First-principles data

Compound  Space group  Method  Calculated energy band gap [eV]
Al2Si2S5O  Cm  PBEsol  1.84